DFT results

[GGA-PBEsol] rhombohedral scandium gallium oxide (ScGaO3) in R32, rhombohedral: C44 = 78.25 GPa, highest Γ-point phonon frequency of the simulation cell = 646.1 cm-1, Hill-averaged Poisson ratio = 0.316, longitudinal wave speed c_L in a polycrystal = 7.844 km s⁻¹, isotropic aggregate V_S = 4.065 km s⁻¹, Θ_D (elastic) = 616.0 K
[HSEsol] K2TaNbO6 in Pm, neutral O vacancy (site 4 of 5), 30-atom cell (remark: doubtful: the moment doesn't fit the electron count, so bands are partly filled on this k-mesh): calculated widest DOS gap near the Fermi level E_F = 2.574 eV, calculated energy separation between the highest filled and lowest empty states = 0.000 eV, net spin magnetisation per cell = 0.500 μB, maximum spin magnetic moment on a single atom = 0.088 μB [experiment: undoped KTa0.5Nb0.5O3 (alloy): band gap 3.6 eV]
[GGA-PBEsol] NiAs-type magnesium sulfide: cell parameter a = 3.627 Å, c-axis lattice parameter = 6.125 Å
[GGA-PBEsol] WMoO6 in Cmm2: volume = 14 Å^3/atom
[GGA-PBEsol] hexagonal tantalum molybdenum selenide (TaMoSe4) in P-6m2, hexagonal: electronic density of states near the Fermi level (within about 0.4 eV) = 0.367 states/eV per atom
[r²SCAN] orthorhombic lithium carbide (LiC) in Immm, orthorhombic, neutral H interstitial defect (H_i), biaxially strained by -1.2% in the (001) plane, supercell of 32 atoms, lithium-rich (remark: doubtful: it includes the strain energy of another functional's geometry): formation energy = 1.4 eV
[DFT-LDA] tetragonal ordered Hf0.5Zr0.5NbO4 in I-42m, tetragonal (remark: doubtful: it includes the strain energy of another functional's geometry): formation energy from the elements = -3.3 eV/atom
[r2SCAN+D3(BJ)-ATM] monoclinic WSSe in Pm, monoclinic, neutral Se vacancy (V_Se) (site 2 of 4), pure-element reservoirs, 24-atom supercell (remark: doubtful: it includes the strain energy of another functional's geometry): formation energy = 3.2 eV